DFT results

| Formula | Case | Method | Remark | Result |
|---|---|---|---|---|
| bare NiAl (110) substrate | C atom (bonded to 3 H and Al; one of 2 alike) of intact adsorbed AlMe2Cl, adsorbate coverage of 1.08 per nm² | PBEsol ΔSCF on r²SCAN+rVV10 geometries | not checked against measurements | C 1s binding energy shift relative to C bonded to 3 H and Al in gas-phase AlMe2Cl, with the work function of the adsorbate-free surface added -2.26 eV |
| bare CoSi2(111) slab whose topmost trilayer is Si–Co–Si | C atom (bonded to 3 H and C) of intact adsorbed EtCOOH, adsorbate coverage of 0.91 per nm² | RPBE ΔSCF on r²SCAN+rVV10 geometries | not checked against measurements; at best metastable, as a reacted form is lower; the hole is probably overscreened in this small cell; a charge-transfer final state, so the main line may lie higher | ΔEB(C 1s) relative to C bonded to 3 H and C in C2H5COOH(g), after adding the adsorbate-free surface's work function Φ -0.06 eV |
| α-cristobalite SiO2(101) with a surface Si–CH3 density of 4.9 nm⁻² | C atom (in C5H8O2; bonded to H and 2 C) of reacted acetylacetone (enol) (turned into C6H11O2 (with CH3 from the slab, on Si)), adsorbate coverage of 0.61 per nm² | HSE06 ΔSCF on r²SCAN+rVV10 geometries | not checked against measurements; other products may be lower | C 1s core-electron binding energy shift (ΔCEBE) from the C whose bonded neighbours are H and 2 C in gas-phase H(acac) -1.39 eV |
| nitrided SiO2 film on the polar 4H-SiC surfaces | C atom (bonded to 4 Si at 1.78 to 1.88 Å; 3.5 Å from the defect's centre; 1.6 Å into the 4H-SiC from the interface at the Si face (0001) of 4H-SiC) at interstitial H (charge +1; 1.6 Å into the amorphous SiO2 from the interface at the Si face (0001) of 4H-SiC) in a stack | HSE06 ΔSCF | atoms' shifts narrowly missed their lab check; one small model of the interface | C 1s core-level shift (CLS) referenced to the same atom in the defect-free cell 1.53 eV |
| fluorinated (-111) surface of monoclinic HfO2 with 18.3 F atoms per nm² | C atom (bonded to 3 H and N; one of 8 alike) of intact adsorbed Hf(NMe2)4, adsorbate coverage of 0.76 per nm² | r²SCAN ΔSCF on r²SCAN+rVV10 geometries | not checked against measurements; the surface is metastable, as it has a lower form; a bond of the surface opens | C 1s BE shift from C attached to 3 H and one N in TDMAHf vapor 1.45 eV; initial-state C 1s CLS vs C bonded to 3 H and N in Hf(NMe2)4(g) 2.40 eV; core-hole screening contribution to the C 1s core-level shift with respect to C bound to 3 H and N in gas-phase TDMAH -0.95 eV |
| Ir(111), with a quarter layer of O in fcc hollows (2×2) | C atom (in C5MoO5; bonded to O and Mo; C-O 1.13 Å, C-Mo 2.08 Å) of reacted Mo(CO)6 (split into C5MoO5 (on Ir and O) and CO (on Ir)), coverage 0.98 per nm² | r²SCAN ΔSCF on r²SCAN+rVV10 geometries | not checked against measurements; other products may be lower | C 1s core-level shift (work function of the adsorbate-free surface added) with respect to C bound to O and Mo in gaseous molybdenum hexacarbonyl -1.79 eV; initial-state part of the C 1s shift (relative to C bonded to O and Mo in gaseous hexacarbonylmolybdenum, after adding the adsorbate-free surface's work function) 1.00 eV; final-state (screening) part of the C 1s shift (relative to C bonded to O and Mo in gaseous hexacarbonylmolybdenum, after adding the adsorbate-free surface's work function) -2.79 eV |
| GaN (10-10) face with all top gallium sites singly occupied by NH2 and all top nitrogen sites singly occupied by hydrogen | C atom (in C6H6N; bonded to H and 2 C; one of 5 alike) of the adsorbed product of the step NH2* + aniline → NHPh* + NH3, adsorbate coverage of 1.01 per nm² | HSE06 ΔSCF on r²SCAN+rVV10 geometries | not checked against measurements; the product may have lower forms | core-level C 1s binding-energy shift (relative to C bonded to H and 2 C in gaseous aniline, 1.39 and 1.40 Å from its heavy neighbours) -1.63 eV |
| O-precovered Ru(0001) (0.25 ML, hcp sites, 2×2) | C atom (bonded to N and 2 C; 2.1 Å above the adsorbate-free surface's top heavy atom) of intact adsorbed benzotriazole, adsorbate coverage of 0.99 per nm² | r²SCAN ΔSCF on r²SCAN+rVV10 geometries | not checked against measurements | core-level C 1s binding-energy shift (relative to C bonded to N and 2 C in gaseous benzotriazole, 1.38, 1.40 and 1.41 Å from its heavy neighbours, after adding the adsorbate-free surface's work function) -0.59 eV; initial-state part of the C 1s shift (relative to C bonded to N and 2 C in gaseous benzotriazole, 1.38, 1.40 and 1.41 Å from its heavy neighbours, after adding the adsorbate-free surface's work function) 1.87 eV; final-state (screening) part of the C 1s shift (relative to C bonded to N and 2 C in gaseous benzotriazole, 1.38, 1.40 and 1.41 Å from its heavy neighbours, after adding the adsorbate-free surface's work function) -2.46 eV |
| bare RuAl(110) | C atom (in CH3; bonded to 3 H, and to Al and 2 Ru of the surface) of reacted Pt(MeCp)Me3 (split into C8H12Pt (on Al and Ru), CH3 (on Al and Ru) and H (on Ru)), coverage 1.00 per nm² | RPBE ΔSCF on r²SCAN+rVV10 geometries | not checked against measurements; other products may be lower | C 1s binding energy shift relative to C bonded to 3 H and Pt in gas-phase MeCpPtMe3, with the work function of the adsorbate-free surface added -0.52 eV |
| bare Mo(110) | C atom (bonded to 3 H and C; one of 4 alike) of intact adsorbed Si(OEt)4, coverage 0.89 per nm² | RPBE ΔSCF on r²SCAN+rVV10 geometries | not checked against measurements; partly dissociated, with a bond stretched by over 18%; the hole is probably overscreened in this small cell; a charge-transfer final state, so the main line may lie higher | core-level C 1s binding-energy shift (relative to C bonded to 3 H and C in gaseous Si(OEt)4, after adding the adsorbate-free surface's work function) -0.21 eV |
| hydroxylated α-Al2O3(0001), with 15.3 bridging OH per nm² | C atom (bonded to H, O and 2 C) of intact adsorbed AlMe2(OiPr), coverage 0.73 per nm² | HSE06 ΔSCF on r²SCAN+rVV10 geometries | not checked against measurements | C 1s BE shift from gas-phase DMAI (reference atom: C bonded to H, O and 2 C) -1.40 eV |
| clean Si(100)-p(2×2) surface with asymmetric dimers | C atom (in C9H24HfN3; bonded to 3 H and N; one of 3 alike) of the adsorbed product of the step Hf(NEtMe)4 → Hf(NEtMe)3* + NEtMe*, adsorbate coverage of 0.85 per nm² | HSE06 ΔSCF on r²SCAN+rVV10 geometries | not checked against measurements; the product may have lower forms | ΔBE(C 1s) relative to C bonded to 3 H and 1 N in Hf(NEtMe)4(g) 0.22 eV |
| bare (010) surface of NiSi (space group Pnma, b < a and b < c) | C atom (bonded to 2 F, and to 2 Si of the surface) of intact adsorbed CF2, adsorbate coverage of 0.89 per nm² | RPBE ΔSCF on r²SCAN+rVV10 geometries | not checked against measurements; the thin slab distorts; the surface is metastable, as it has a lower form; at best metastable, as a reacted form is lower; a bond of the surface opens | ΔBE(C 1s) vs. C bonded to 2 F in gas-phase CF2, after adding the work function Φ of the adsorbate-free surface -6.46 eV |
| bare amorphous InGaZnO4 | C atom (bonded to O, and to O and Ga of the surface) of intact adsorbed CO, coverage 0.86 per nm² | PBEsol ΔSCF on r²SCAN+rVV10 geometries | not checked against measurements; one small patch, and a learned potential made the glass; a bond of the surface opens | C 1s core-electron binding energy shift (ΔCEBE) relative to C bound to O in an isolated CO molecule -3.44 eV |
| bare Rh(111) slab | C atom (bonded to 3 F and C; C-F 1.34 to 1.35 Å, C-C 1.52 Å) of intact adsorbed hexafluoroacetylacetone (enol), adsorbate coverage of 1.01 per nm² | PBEsol ΔSCF on r²SCAN+rVV10 geometries | not checked against measurements | core-level C 1s binding-energy shift (relative to C bonded to 3 F and C in gaseous Hhfac, 1.32, 1.34, 1.35 and 1.54 Å from its heavy neighbours, after adding the adsorbate-free surface's work function) -2.39 eV |
| 4H-silicon carbide | defect pair of a B-on-C substitution and a Si monovacancy (BC–VSi), 4H polytype, charge -3, on the Si site with 4 C at 1.88 to 1.89 Å and the C site with 4 Si at 1.88 to 1.90 Å, atom: C with 3 Si at 1.78 to 1.80 Å, 2.0 Å from the defect | PBEsol ΔSCF on r²SCAN geometries | such values missed their lab check | ΔEB(C 1s) relative to the same site in the perfect lattice -2.73 eV; C 1s binding energy minus its site-averaged value in the defect-free lattice -2.75 eV |